| Crystal | Symmetry | Case | Theory | Result |
|---|---|---|---|---|
| InRuLa₃ | P2₁/m | - | DFT (r2SCAN) | optical reflectivity R at 450 nm 53 %; optical reflectivity R at 550 nm 56 %; optical reflectivity R at 633 nm 56 %; optical reflectivity R at 650 nm 56 % |
| Cu₂SrK₂Cl₆ | C2/m | - | r2SCAN+rVV10 shifted to the HSE06 gap | principal refractive index at 589 nm (axis inclined 7° to c) 1.69; n (E ∥ b, λ = 589 nm) 1.70; refractive index at 589 nm for light polarized almost perpendicular to the bc plane 1.72 |
| NaH₃Se₂O₆ | Pc | - | r2SCAN shifted to the HSE06 gap | direct-transition absorption onset at α = 1 × 10⁴ cm⁻¹ 5.42 eV; theoretical optical absorption onset relative to Eg 0.11 eV; direct-transition absorption onset at α = 10 × 10⁴ cm⁻¹ 6.11 eV; absorption coefficient at 589 nm from direct transitions 0.00 per μm; ideal solar cell efficiency for a 0.5 μm thick absorber with direct absorption only 0.0 % |
| La2CuCdAs2O2 | P-4m2 | - | DFT (r2SCAN) | spectral width of the hyperbolic regime 0.51 eV; average interband ε₂ between 800 and 2500 nm 5.3 |
| MnLiIO₆ | P312 | - | hybrid DFT (HSE06) | theoretical energy gap 3.95 eV |
| Mn₃MgBr₈ | R-3m | - | r2SCAN+U+rVV10 shifted to the HSE06 gap | refractive index for 589 nm light polarised normal to the c axis 1.98; nc(589 nm) 1.93 |
| WYSr₂O₆ | P2₁/c | - | r2SCAN+U | elastic stiffness constant C46 7.3 GPa |
| Cu₃EuBa₂O₇ | Pmmm | 151Eu nuclear gamma resonance (NGR) spectrum | DFT (r2SCAN) | isomer shift at Eu nuclei (EuF₃ standard) 0.9 mm/s |
| PdCuAg₂Cl₆ | P1 | - | hybrid DFT (HSE06) | theoretical minimum direct band gap 1.82 eV |
| Ru₂CaAsP | I4mm | 99Ru nuclear gamma resonance (NGR) spectrum | DFT (r2SCAN) | isomeric shift of ruthenium referred to Ru metal -0.51 mm/s; nuclear quadrupole coupling constant of ruthenium 0.19 mm/s; Vzz(Ru) 2.49 ×10²¹ V/m²; asymmetry parameter η of the Ru EFG tensor 0.89 |
| Pd7AuSb2 | I4/mmm | - | DFT (r2SCAN) | DOS at EF with SOC 0.36 per eV per atom |
| AuSeO₃ | P-1 | - | r2SCAN+rVV10 | me* (18° from [100]) 1.2 m_e; electron effective mass at 9° from [11−1] 3.0 m_e; electron effective mass at 6° from [111] 8.1 m_e |